HISS run on near-interface trivalent silicon (two Si back bonds, one O back bond), HfO₂ on Si(001), 0.4 Å into the Si from interface 1, the upper (001) face of Si against HfO2, total charge 0, reaction: Si-H + H2O → Si-OH + H2 (remark: one path at one site in one model; not checked against measurements) finished: transition state (TS) energy with the non-interacting neutral passivated defect and H₂O gas molecule as the reference = 1.58 eV, energy of the reaction end point, taking the isolated charge-neutral passivated site plus H₂O(g) as zero = -0.59 eV